{"formula": "calcium oxide (CaO₄)", "sg": "P2/m", "case": "(110) slab, d_slab = 9.1 Å", "xc": "r²SCAN", "vacuum work function [eV]": 5.35}
{"formula": "Ti5AlSb2", "sg": "C2/c", "case": "neutral Al vacancy, 32-atom cell", "xc": "GGA-PBEsol", "D(E) averaged from about 0.4 eV below to about 0.4 eV above EF [states/eV per atom]": 1.074}
{"formula": "alpha-CaB₂H₈", "sg": "Fddd", "case": "neutral missing H atom (v_H) (site 1 of 2), supercell of 44 atoms", "xc": "rSCAN", "net spin magnetic moment per cell [μB]": 1, "maximum atom-resolved spin moment [μB]": 0.131}
{"formula": "beryllium zinc telluride (BeZnTe₂)", "sg": "I4̄2d", "case": "(110) slab, d_slab = 8.3 Å", "xc": "HSE", "theoretical E_gap [eV]": 2.80}
{"formula": "LiRaAgAs2", "sg": "I-4m2", "xc": "HSE", "remark": "doubtful: it includes the strain energy of another functional's geometry", "formation energy [eV per atom]": -0.73}
{"formula": "barium nickel oxide (BaNiO₂)", "case": "(100) slab, with a thickness of about 14 Å", "xc": "r²SCAN", "valence band maximum below the vacuum level [eV]": 3.11}
{"formula": "intermetallic Nb₆Fe₇", "sg": "R3̄m", "xc": "WC", "D(E) averaged from about 0.4 eV below to about 0.4 eV above EF [states/eV per atom]": 1.192, "electron spin polarization in an energy window around EF [%]": -6.80, "maximum atom-resolved spin moment [μB]": 1.235}
{"formula": "Sn₅S₈Se₂", "sg": "C2/m", "case": "free-standing 2D crystal, 2-layer slab", "xc": "rVV10", "cleaving energy [J/m^2]": 0.37}
{"formula": "neptunium antimonide (NpSb₂)", "sg": "Cmce", "case": "(110) slab, d_slab = 8.6 Å", "xc": "SevenNet-l3i5 (machine-learned potential)", "surface formation energy [J/m^2]": 0.45}
{"formula": "lanthanum copper nickel germanide (LaCuNiGe₂)", "sg": "I4̄m2", "case": "(100) slab, d_slab = 4.2 Å", "xc": "GGA-PBEsol", "surface formation energy [J/m^2]": 1.42}
{"formula": "intermetallic V₆AlSn", "sg": "Pm3̄", "case": "Cd substituting for Al (Cd_Al), site fraction 1/4", "xc": "rMS-RPBEl", "D(E) averaged from about 0.4 eV below to about 0.4 eV above EF [states/eV per atom]": 1.306}
{"formula": "rhodium boride (Rh₂B)", "sg": "Pnnm", "case": "(001) slab, d_slab = 6.3 Å", "xc": "HISS+SOC", "remark": "doubtful: it includes the strain energy of another functional's geometry", "surface formation energy [J/m^2]": 2.71}
{"formula": "SiGeSb₂Se₆", "sg": "R3", "xc": "r²SCAN", "remark": "doubtful: it includes the strain energy of another functional's geometry", "formation energy [eV per atom]": -0.32}
{"formula": "manganese iron cobalt germanide (Mn₆Fe₂Co₃Ge)", "sg": "Amm2", "xc": "PET-OMat-S (machine-learned potential)", "compression modulus [GPa]": 123}
{"formula": "Al₄Te₃S₃", "sg": "Cm", "xc": "HSE", "formation energy [eV per atom]": -0.88}
{"formula": "intermetallic Ta₄Rh₅In(101) slab", "sg": "P4/mmm", "case": "d_slab = 8.5 Å", "xc": "r²SCAN", "average distance from each atom to its closest neighbor [Å]": 2.652, "slab thickness between the outermost nuclei [Å]": 7.708, "shortest interatomic contact [Å]": 2.523}
{"formula": "intermetallic SrCu₄Ga₄(100) slab", "sg": "I4/m", "case": "d_slab = 8.3 Å", "xc": "r²SCAN", "average distance from each atom to its closest neighbor [Å]": 2.477, "slab thickness between the outermost nuclei [Å]": 7.470, "shortest interatomic contact [Å]": 2.370}
{"formula": "Ba₄SbBr₅(110) slab", "sg": "C2/m", "case": "d_slab = 19.0 Å", "xc": "SCAN+rVV10", "theoretical minimum direct energy gap [eV]": 1.774}
{"formula": "HgZn₃S₂Se₂", "sg": "P3m1", "xc": "HSE", "theoretical largest eigenvalue gap in the neighborhood of the Fermi level [eV]": 1.086, "theoretical highest occupied to lowest unoccupied eigenvalue gap [eV]": 1.086}
{"formula": "mercury zinc selenide (HgZnSe₂)", "sg": "Cm", "xc": "Stillinger-Weber (force field)", "compression modulus [GPa]": 58}
{"formula": "intermetallic SrLaGa₂(010) slab", "sg": "P2₁/m", "case": "d_slab = 6.5 Å", "xc": "r2SCAN+SOC", "D(E) averaged from about 0.2 eV below to about 0.2 eV above EF [states/eV per atom]": 0.783}
{"formula": "intermetallic Pt₄ZnAl₃", "sg": "I4/mmm", "xc": "r²SCAN", "formation energy [eV per atom]": -0.91}
{"formula": "magnesium copper tin telluride (MgCu₂SnTe₄)", "sg": "P4̄2m", "xc": "GGA-PBEsol", "VRH shear modulus G [GPa]": 16.89, "Young's modulus E in the Hill approximation [GPa]": 45.43, "C11 [GPa]": 62.80, "C12 [GPa]": 41.67, "C13 [GPa]": 41.33, "C33 [GPa]": 65.29}
{"formula": "intermetallic AuAg₃", "sg": "C2/m", "xc": "MS-B86bl", "D(E) averaged from about 0.4 eV below to about 0.4 eV above EF [states/eV per atom]": 0.265}
{"formula": "CaY2Te3", "sg": "P-3m1", "xc": "SevenNet-0 (machine-learned potential)", "VRH shear modulus G [GPa]": 12.89, "Young's modulus E in the Hill approximation [GPa]": 34.95, "C11 [GPa]": 59.43, "C12 [GPa]": 25.89, "C13 [GPa]": 37.12, "C33 [GPa]": 45.88}
{"formula": "intermetallic TiPtAu", "sg": "P4/nmm", "xc": "r2SCAN+rVV10", "D(E) averaged from about 0.2 eV below to about 0.2 eV above EF [states/eV per atom]": 0.390}
{"formula": "ScPdSn", "sg": "P-62c", "case": "Ni substituting for Pd (10-fold site), 1 in 12", "xc": "HSE", "D(E) averaged from about 0.4 eV below to about 0.4 eV above EF [states/eV per atom]": 0.285}
{"formula": "SrRuAgP", "sg": "P4/nmm", "xc": "HSE", "D(E) averaged from about 0.4 eV below to about 0.4 eV above EF [states/eV per atom]": 0.294}
{"formula": "intermetallic VIrCuGa(110) slab", "sg": "F4̄3m", "case": "d_slab = 6.3 Å", "xc": "HSE", "remark": "doubtful: it includes the strain energy of another functional's geometry", "surface formation energy [J/m^2]": 2.03}
{"formula": "intermetallic AuCu₂Zn(100) slab", "sg": "I4/mmm", "case": "d_slab = 7.5 Å", "xc": "GGA-PBEsol", "vacuum work function [eV]": 4.60}
{"formula": "intermetallic YbPdTl", "sg": "P31m", "case": "Hf substituting for Yb (Hf_Yb), site fraction 1/9", "xc": "r2SCAN+SOC", "remark": "doubtful: the average over energy may be far from the value at the Fermi level itself, and can even change the other way", "D(E) averaged from about 0.4 eV below to about 0.4 eV above EF [states/eV per atom]": 2.979}
{"formula": "HfPdSb", "sg": "Pnma", "case": "(010) surface, 8.7 Å film", "xc": "GGA-PBEsol", "D(E) averaged from about 0.2 eV below to about 0.2 eV above EF [states/eV per atom]": 0.651}